Computed values

TiRh [P-6m2] by PBEsol -> formation enthalpy -0.5 eV per atom; vs experimental value: TiRh (phase not stated): formation enthalpy = -143 kJ/mol (calorimetry at 1400 K, high-temperature mixing calorimetry)